DFT results

With r2SCAN meta-GGA, we obtain for NaS2F2 [C2/m] a volume of 16 Å³/atom. Calculations on Ta2WMoN4 [No. 38] with HSE06 hybrid DFT (remark: doubtful: it includes the strain energy of another functional's geometry) yield a formation energy of -0.7 eV/atom.